{"formula": "monoclinic C14H13NO4S", "sg": "P21, no. 4", "xc": "r2SCAN+rVV10", "distance between the nearest hydrogen and oxygen atoms [Å]": 0.99, "distance between the nearest hydrogen and nitrogen atoms [Å]": 1.02, "distance between the nearest carbon and hydrogen atoms [Å]": 1.08, "distance between the nearest carbon and oxygen atoms [Å]": 1.21, "NN C–C separation [Å]": 1.39, "distance between the nearest oxygen and sulfur atoms [Å]": 1.44}